| Crystal | System | Theory | Electronic DOS in a window of about ±0.2 eV centered on the Fermi energy [states/eV per atom] |
|---|---|---|---|
| C54-TiSi$_2$ (010) | 4.1 Å film | LDA | 0.720 |